Simulation summary

Q: What does r²SCAN give for NaHgF$_{4}$ (space group C2/m)?
A: The calculated E$_{g}$ is 0.86 eV.